Calculated properties

Si(111) with a single hydrogen atom chemisorbed on each first-layer silicon atom, etch step (*Si)2SiBr2 → the surface without it + SiBr2(g) (SiBr2 leaving; once the site has reacted with 1 HBr), 1.15 nm² surface cell by r²SCAN+rVV10 (remark: not checked against measurements) -> E(adsorbed products) − E(reactants), before desorption 2.49 eV
HI* + O* → OH* + I* on the mixed silicon–titanium-terminated (0001) surface of Ti₅Si₃ by rev-vdW-DF2 (remark: not checked against measurements; the program warned about an electronic state; an adsorbed atom has sunk below the surface) -> reaction energy with each species adsorbed separately -0.98 eV
reaction CH₃OH* → CH₃O* + H* on Ru(0001) precovered with 0.6 p-cymene per nm², 1.59 nm² cell, cymene: p-cymene by RPBE//rev-vdW-DF2 (remark: not checked against measurements) -> reaction energy with each species adsorbed separately -0.41 eV
(2×1)-reconstructed Si₀.₅Ge₀.₅(100) surface with each dimer atom terminated by one fluorine atom, etch step H(g) → H (on the site's neighbour Si), with the surface's Ge-Si parted (the first reaction of H• near the Si-Si back bond of (*GeF)(*Si)2SiF), near the site: one Si that starts bonded to Si at 2.35, Ge at 2.40, Ge at 2.40 and Ge at 2.40 Å, 1.22 nm² cell by RPBE//r²SCAN+rVV10 (remark: not checked against measurements; one random arrangement of the alloy) -> energy of the product state with respect to the non-interacting reactants -1.15 eV
*H₂O + *O → 2 *OH over RuAl(110) (Al/Ru-terminated) by optB88-vdW//rev-vdW-DF2 (remark: not checked against measurements) -> reaction energy with each species adsorbed separately -0.34 eV
reaction Rh(acac)(cod)* → Rh(acac)* + cod* on Rh(211), acac: acetylacetonate, cod: 1,5-cyclooctadiene by RPBE//rev-vdW-DF2 (remark: this method puts whole depositions too far uphill) -> reaction energy with each species adsorbed separately -0.93 eV
bare bixbyite Y₂O₃(111) surface, ligand transfer O* + COF2 → O-COF* + F*, which hands F to a top Y atom (originally bonded to 5 O), 1.94 nm² surface cell by HSE06-D3(BJ)//r²SCAN+rVV10 (remark: not checked against measurements; a halogen has also taken the site of a surface O; the ligand ends on another atom) -> ΔE_rxn (separated reactants → product, most favourable site found) -4.12 eV
GaN(0001) with three Cl for every four top Ga atoms, ligand transfer Cl* + Hacac → acac* + HCl, which hands acac to a top Ga atom (originally bonded to 3 N and 2 Cl), 1.05 nm² surface cell by ωB97M-V//r²SCAN+rVV10 (remark: not checked against measurements; other bonds change too; the polar slab has an unscreened field) -> ΔE_rxn (separated reactants → separated products) -0.30 eV, reaction energy before product desorption, relative to the separated reactants 0.01 eV